With r²SCAN+SOC, we obtain for HfZrSbAs in P-3m1, trigonal an electronic DOS in a window of about ±0.4 eV centered on the Fermi energy of 0.292 states/eV per atom.
With r²SCAN, we obtain for a neutral missing Pt atom (VPt) (next to 4 Ni and 8 Pt) in FePt2Ni in P4mm, tetragonal (32-atom cell, from the pure elements) an E_f of 1.54 eV.
With GGA-PBEsol, we obtain for a neutral missing Zn atom (VZn) (site 5 of 6) in ordered ZnS0.5Te0.5 in Cm, monoclinic (36-atom cell) an average nearest-neighbor outward relaxation at the defect site of 0.091 angstrom and a maximum atomic displacement in the host lattice of 0.205 angstrom.
With optB88-vdW, we obtain for a neutral missing Sn atom (VSn) in YPdSn in P31m, trigonal (27-atom cell) an electronic DOS in a window of about ±0.4 eV centered on the Fermi energy of 0.506 states/eV per atom.
With GGA-PBEsol, we obtain for a BaCo6As4(101) slab in I4/mmm, tetragonal (7.4 Å film) a calculated band gap of 0.00 eV.
Calculations on substitutional Sb on the Sn site (SbSn) in ZnIn2SnO6 in R3, rhombohedral (1 in 7) with r²SCAN yield a unit-cell parameter a of 5.409 angstrom, a lattice parameter c of 14.34 angstrom, an average nearest-neighbor distance at the 6-coordinate dopant site of 2.024 angstrom and a change in average atomic volume of 0.513 %.
Calculations on Zr2Fe2Cu in C2/c, monoclinic with r²SCAN+rVV10 yield an electronic DOS in a window of about ±0.4 eV centered on the Fermi energy of 1.011 states/eV per atom.
With GGA-PBEsol, we obtain for the (0001) surface of Ag6Al in R-3 (9.3 Å film) an E_vac − EF of 4.70 eV.
With r²SCAN, we obtain for substitutional Cd on the Al site (CdAl) (next to 1 C and 3 N) in Al6C3N2 in R-3m, rhombohedral (1 in 18) a substitutional energy of 3.16 eV.
Calculations on substitutional Al on the Pt site (AlPt) in Pt3In7 in Im-3m, cubic (1 in 12) with HSE (remark: doubtful: it includes the strain energy of another functional's geometry) yield a substitutional energy of 2.15 eV.
With HSE, we obtain for the (100) surface of Sr5N2S2 in C2/m (11.3 Å film) a calculated band gap of 1.75 eV.
With r²SCAN, we obtain for neutral Zr on the Zn site (ZrZn) in ZrCo2Zn in P4/mmm, tetragonal (32-atom cell, from the pure elements) an E_f of 0.31 eV.
With PET-OMat-S (machine-learned potential), we obtain for ZrFeNi3Pd in R3m a ΔHf of -0.26 eV per atom.
With HSE, we obtain for substitutional Ag on the Ti site (AgTi) in NiAs-type TiS (1 in 18) a substitutional energy of 3.67 eV.
With mBEEF, we obtain for a SrMgPd(100) slab in Pnma, orthorhombic (11.3 Å film) a calculated band gap of 0.00 eV.
Calculations on a CaZrP2(11-20) slab in R3m, rhombohedral (9.4 Å film) with r²SCAN+SOC (remark: doubtful: it includes the strain energy of another functional's geometry) yield a surface formation energy of 1.21 J/m2.